At the rev-vdW-DF2//r2SCAN+rVV10 level, TiBr4 adsorbed on a full inhibitor layer of (dimethylamino)trimethylsilane (bound by SiMe3(NMe2) + H* → SiC3H9* + C2H7N; 0.7 per nm²) on methyl-terminated amorphous SiO$_2$ with residual OH (2.8 Si-CH$_3$ and 1.4 OH per nm²), a model of SiOCH (1.45 nm² of surface per supercell) (remark: not checked against measurements; one patch of a glass that a learned potential made; the slab may have a lower form) shows an E$_{ads}$ of the molecule (negative = bound) of -0.46 eV.

According to HISS, the F_O defect in a-In-Zn-O (In/Zn = 1/1) (at the oxygen site bound to zinc at 1.86 and 1.88 Å and to indium at 2.07 Å before defect formation) (remark: a learned potential made the glass; not checked against measurements; one site in one model) has a reaction energy E$_r$ for occupying the vacant O site from ½F$_2$ (charge state going from 0 to +1, electron chemical potential at the CBM, negative if downhill) of -4.07 eV and a reaction energy E$_r$ for occupying the vacant O site from ½F$_2$ (charge state going from +2 to +1, electron chemical potential at the CBM, negative if downhill) of -5.79 eV.

At the PBEsol on r2SCAN+rVV10 geometries level, a freestanding (110)-oriented monoclinic ZrO$_2$ (P21/c) thin film with a thickness of 8 cation layers (39 Å² surface cell, 1 O swapped for NH on each of the top and bottom faces) (remark: not checked against measurements) shows a surface energy γ (mean of both faces, relative to the crystal and free NH3 and H2O at 0 K) of 1.83 J/m², an excess energy over the bulk monoclinic (P21/c) polymorph and free NH$_3$ and H$_2$O molecules at 0 K of 551.7 meV per cation and an E(products) − E(reactants) per O replaced by NH when the bare slab reacts with NH$_3$ and liberates H$_2$O of 1.112 eV.

According to r2SCAN-D4//ωB97X-D3(BJ), the gas-phase ion-pair formation e⁻ + LaMe2 → LaMe⁺ + CH3⁻ + e⁻ (remark: not checked against measurements) has a minimum energy thermochemically required for the reaction at 0 K of 7.94 eV.

At the r2SCAN+rVV10 level, the reaction Si-N + H2O → Si-OH + H-N of one molecule with one Si-N bond in amorphous Si$_4$O$_5$N$_2$ network (one site chosen for a low TS energy: bond length 1.75 Å, Si under attack bound to 2 O and 2 N, departing N bound to 3 Si at 115° and 129° from the bond) (remark: a learned potential made the glass) shows a ZPE(pre-reaction complex) − ZPE(free molecule) − ZPE(empty glass) of 0.12 eV.

At the r2SCAN+rVV10 level, the removal of one surface atom as AlH3(g) on initially unpassivated aluminum (111) surface with hydrogen adsorbed to an areal density of 21.8 atoms/nm² (periodic surface cell, 0.83 nm² in area) (remark: not checked against measurements; a rebuilt layer, which a real surface needn't reach; an upper bound) shows a lowest removal energy found among the sites, with any ligands supplied by the surface of 2.13 eV.

According to r2SCAN+rVV10//rev-vdW-DF2, the reaction PtF4* → PtF3* + F* on Si-terminated PtSi(011) (axes b < a < c) (remark: the same calculation in rev-vdW-DF2 missed its lab check; further bonds break past the saddle) has a barrier height from the adsorbed reactant to the transition state of 0.14 eV.

At the DFT (r2SCAN) level, Cu self-diffusion along the coincidence interface of Cu(111) with Si-terminated 3C-SiC(111) (13:9 supercell match, relative rotation 13.9°, with the strain (-1.4% and -1.4%) applied to SiC) (remark: this method missed its lab check; an idealized interface) shows an energy of formation of a Cu vacancy of 0.97 eV and a formation energy of the Cu self-interstitial atom (SIA) of 2.22 eV.

According to r2SCAN on r2SCAN+rVV10 geometries, a Cl atom (bonded to 3 Ru of the surface; one of 2 alike) of reacted Cl2 (split into 2 × Cl (on Ru)) on 0.25 ML O(hcp)/Ru(0001)-(2×2) (0.99 nm⁻² coverage) (remark: other products may be lower) has an initial-state Bader charge of Cl (no core hole) of -0.41 e, a Bader atomic charge q(Cl) in the core-hole final state, hole charge counted of 0.00 e, a Bader electron gain ΔN of the adsorbate in response to core ionization (overestimates the transferred charge) of 0.60 and a spread of the Cl 2p3/2 initial-state shifts across like atoms (highest minus lowest) of 0.17 eV.

At the DFT (r2SCAN) level, the H-Pt pair (H$_{\mathrm{i}}$–Pt$_{\mathrm{Si}}$) in Si (in the q = +1 charge state) (remark: such values missed their lab check; one k-point can split like atoms by about 0.3 eV; the frozen core may make Si's shifts 10 to 20% too large) shows an initial-state ΔBE(Si 2p) vs. defect-free crystal (single atom at r = 1.9 Å from defect center) of 0.75 eV, an average change in silicon 2p binding energy from its perfect-crystal value for 2 atoms 2.4 Å from the defect center (initial-state approximation) of 0.71 eV, an average change in silicon 2p binding energy from its perfect-crystal value for 2 atoms 3.2 Å from the defect center (initial-state approximation) of 0.14 eV, an average change in silicon 2p binding energy from its perfect-crystal value for 2 atoms 3.4 Å from the defect center (initial-state approximation) of 0.29 eV, an average change in silicon 2p binding energy from its perfect-crystal value for 2 atoms 3.6 Å from the defect center (initial-state approximation) of 0.37 eV and an average change in silicon 2p binding energy from its perfect-crystal value for 2 atoms 3.8 Å from the defect center (initial-state approximation) of 0.24 eV.

At the r2SCAN ΔSCF on HSE06 geometries level, a C atom (bonded to 1 C at 1.64 Å and 3 Si at 1.92 to 1.94 Å; 2.1 Å from the defect's centre; 1.3 Å into the 4H-SiC from the interface at the Si face (0001) of 4H-SiC) at a C dangling bond (backed by three C, a C on a Si site of the top layer) with added Cl (charge 0; at the interface at the Si face (0001) of 4H-SiC) in a stack of 4H-SiC/SiO$_2$ heterostructure formed on the polar faces (model no. 4) (remark: atoms' shifts narrowly missed their lab check; one small model of the interface) shows a C 1s chemical shift relative to the same atom in the absence of the defect of 0.16 eV.

At the PBEsol + Landauer transport level, Si at the Σ5 (210)[001] symmetric tilt grain boundary in fcc Cu (substituting for Cu, 1.17 solute atoms per nm²) (remark: the same calculation in r2SCAN missed its lab check on pure metals' clean boundaries; may not be converged) shows a solute-induced increase in specific grain boundary resistance of 0.043 fΩ m², a specific resistance of 0.182 fΩ m², a R̄ of 17.5 % and an area-normalized Landauer conductance of 0.9571 ×10¹⁵ S/m².

At the DFT (r2SCAN) level, an O atom (bonded to 1 Ga and 2 Zn; 3.75 Å from the defect) at interstitial H (charge -1; as a hydroxyl; nearest metals Zn at 2.3 Å, In at 2.4 Å, In at 2.7 Å, In at 2.8 Å and In at 3.0 Å) in amorphous 3:1:2 indium-gallium-zinc oxide (remark: such values missed their lab check; a learned potential made the glass; metals trap two of the electrons, and in HSE06 such forms are almost never as stable as charge +1; includes a lasting rearrangement of the glass) shows an oxygen-17 quadrupolar coupling C_Q of -4.81 MHz and a quadrupole asymmetry parameter η of 0.53.

According to DFT (r2SCAN), B impurity at the bcc-Mo Σ13(431)[-111] STGB (one impurity atom per 1.01 nm²) (remark: not checked against measurements) has a bulk-to-free-surface segregation energy of an interstitial solute in Mo, solute left as cleaved (negative ⇒ segregation favoured) of -2.02 eV.

At the CCSD(T)//ωB97X-D3(BJ) level, the electron-attachment-induced fragmentation of vapor-phase CH$_2$F$_2$ into CHF$_2$⁻ and neutral H (remark: not checked against measurements) shows a minimum energy thermochemically required for the reaction at 0 K of 3.61 eV.

At the DFT (r2SCAN) level, an In atom (bonded to 5 O; to 6 O without the defect; 2.51 Å from the defect) (the lower in coupling of 2 such) at an O vacancy (charge +2; the missing O was bonded to 3 In and 2 Zn; nearest metals In at 2.5 Å, In at 2.5 Å, Zn at 2.5 Å, In at 2.6 Å and Zn at 2.7 Å) in non-crystalline In-Zn oxide of metal composition In:Zn = 1:5 (remark: such values missed their lab check, which had only other elements; a learned potential made the glass) shows a C_Q(¹¹⁵In) of 106 MHz and a quadrupole asymmetry parameter η of 0.19.

According to ωB97X-D3(BJ), gaseous [AlH3]2 (name: aluminium trihydride dimer) has a ZPE of 1.209 eV, a smallest harmonic wavenumber of 203 1/cm and a highest harmonic frequency ω$_{max}$ of 1996 1/cm.

According to ωB97X-D3(BJ), the gas-phase silylation Ru(MeCp)2 + SiH4 → Ru(MeCp)(SiH3) + MeCpH (MeCpH: 1-methylcyclopentadiene) has a new Ru–Si bond length in the first product of 2.23 Å, a BO_Mayer(Ru–Si) of the new bond in product 1 of 1.12, a Hirshfeld charge q(Ru) in the first product of 0.19 e, a length of the newly formed H–C bond in the second product of 1.11 Å and a BO_Mayer(H–C) of the new bond in product 2 of 0.92.

At the ωB97M-V//ωB97X-D3(BJ) level, the gas-phase dissociation SeMe(vinyl)⁻ (in loosely held pieces) → Se(vinyl) + CH3⁻ (remark: not checked against measurements; the ion is at best metastable) shows a dissociation energy at 0 K of 2.08 eV.

According to rev-vdW-DF2, the reaction NH* + O* → OH* + N* on Sc/Si-terminated ScSi(010) (axes c < a < b) (remark: this method missed its lab check; the program warned about an electronic state; a lower minimum lies just before the saddle; the top lies below the separated reactants or products) has an activation energy relative to the separately adsorbed reactants of 0.17 eV.

According to r2SCAN-D4/SMD//B3LYP-D4, the aqueous cleavage of the Ti-N bond of Ti(NH2)3-NHTi(NH2)3 (a cluster model of a nitrogen-rich nitride of Ti) by F⁻ (3 further explicit waters, etchant at 1 mol/L, a path on which the metal first binds the new group) (remark: this method missed its lab check; rough, as its top isn't a saddle; the metal has fewer neighbors than in many solids, so may react far more easily than its film; the metal may hold too few waters; ωB97M-V's barriers on metals are below measured ones; forms with a further bridge, which can be much lower, were left out) has a Gibbs energy of activation at 25 °C taken as the largest increase from the reactants or any preceding minimum of 31.3 kJ mol⁻¹ and a decadic logarithm of the Eyring–Polanyi rate per bond in s⁻¹ at 25 °C with etchant at 1 mol dm⁻³ of 7.3.

At the RPBE on rescaled r2SCAN geometries level, a freestanding (100) thin film (t = 0.62 nm) of cubic Ag [Fm-3m] (thickness of 3 atomic planes) (remark: not checked against measurements) shows a per-atom excess energy E$_{exc}$ vs. bulk (0 K) of 0.233 eV/atom and an excess energy normalized by the nominal surface area at 0 K of 0.63 J/m².

At the HISS level, an interstitial O2 molecule in amorphous In-Ga oxide (In:Ga = 1:2) (at a site beside a void where it rests at charge 0 as a triplet O2 molecule, with O bonded to In at 2.48 Å, and O bonded to no metal) (remark: a learned potential made the glass; not checked against measurements, and a related check on crystals missed; one site in one model) shows a (0/2-) CTL below the CBM of 1.17 eV, a (0/-) CTL below the CBM of 1.21 eV and a (-/2-) CTL below the CBM of 1.12 eV.

According to scalar-relativistic Hartree-Fock, the iron–strontium neutral-atom pair in isolation (lowest-lying state found, unrestricted orbitals) (remark: unlike r2SCAN's) has a net number of unpaired spins at a separation of 1.6 Å of 4, a net number of unpaired spins at a separation of 1.8 Å of 4, a net number of unpaired spins at a separation of 2 Å of 4 and a net number of unpaired spins at a separation of 2.2 Å of 4.

At the DFT (r2SCAN) level, near-interface Sn_Ga plus H in an a-HfO$_2$/a-InGaZnO$_4$ stack (6.2 Å deep in a-InGaZnO$_4$, measured from interface 1) (remark: one site in one model; not checked against measurements) shows a hydrogen binding energy (positive when bound, relative to the free atom) for a charge-conserving reaction at q = +1 of 1.80 eV, a H binding energy with E$_F$ at the valence band edge of a-InGaZnO$_4$ (free-atom reference, positive = bound) of 4.35 eV, a binding energy with respect to atomic H (positive = exothermic binding) at E$_F$ = E$_V$ + E$_g$/2 of amorphous InGaZnO$_4$ of 3.59 eV and a dissociation energy for release of a free H atom, E$_F$ = E$_{CBM}$ of a-InGaZnO$_4$ of 2.84 eV.

At the HISS level, O-site vacancy in amorphous quaternary In–Ga–Zn–O, In:Ga:Zn = 2:3:1 (174-atom supercell, sample 5, E$_F$ at the CBM, referenced to ½O$_2$) (remark: a learned potential made the glass; not checked against measurements) shows an E$_{form}$,min + E$_{mig}$ (long-range), charge +2 of 4.75 eV.

According to binary-encounter-Bethe (BEB) theory on Hartree-Fock orbitals with an ωB97M-V threshold, gaseous GaMe2(NEt2) (name: (diethylamido)dimethylgallium) (remark: not checked against measurements) has a Maxwellian electron-impact ionization rate coefficient at T$_e$ = 2 eV of 6.7e-16 m³/s, a Maxwellian electron-impact ionization rate coefficient at T$_e$ = 3 eV of 4.6e-15 m³/s, a Maxwellian electron-impact ionization rate coefficient at T$_e$ = 5 eV of 2.8e-14 m³/s and a Maxwellian electron-impact ionization rate coefficient at T$_e$ = 10 eV of 1.5e-13 m³/s.

According to HSE06 on r2SCAN+rVV10 geometries, a free-standing (110)-oriented anatase TiO$_2$ film (I41/amd, 6 cation layers thick) (adsorbate-free) (remark: this method missed its lab check; the k-mesh can miss a band edge) has a depth of the bulk valence band maximum below the average of the two surface vacuum levels of 7.88 eV.

According to hybrid DFT (HSE06), a Zr-for-W substitution (Zr$_{\mathrm{W}}$) in 2H-WS$_2$ [P6$_3$/mmc] (Δμ$_i$ = 0 for all elements, relative to the elemental phases) (remark: a hybrid suits this metal reservoir poorly; not checked against measurements) has an E$_{form}$ (E$_F$ at midgap) of -1.46 eV, a stable charge state q at midgap E$_F$ of -2 e, a formation energy at the VBM for charge state 0 of -0.85 eV, a formation energy at the VBM for charge state -1 of -0.64 eV and a formation energy at the VBM for charge state -2 of 0.13 eV.

At the PBE0-D3(BJ) level, the gas-phase reaction Ta(NtBu)Me3 → Ta(NtBu)Me2 + Me shows a bond-breaking enthalpy at 298 K of 333.3 kJ mol⁻¹ and an entropy of reaction at 298 K and 1 bar of 164 J/(mol K).

At the B2GP-PLYP-D3(BJ)//ωB97X-D3(BJ) level, the gas-phase dissociative ionization e⁻ + RuMeF2 → RuMeF⁺ + F + 2 e⁻ (remark: not checked against measurements) shows a minimum energy thermochemically required for the reaction at 0 K of 13.17 eV.

At the hybrid DFT (HSE06) level, wurtzite-type ZnO with lithium substituted on 8.33% and boron on 8.33% of the cation sites (zero pressure, one Zn$_{40}$Li$_4$B$_4$O$_{48}$ SQS) (remark: the same calculation in r2SCAN+rVV10 missed its lab check) shows a basal-plane high-frequency permittivity ε$_∞$,11, 3 ∥ c of 3.50 and an extraordinary component of the high-frequency dielectric tensor, E ∥ c of 3.58.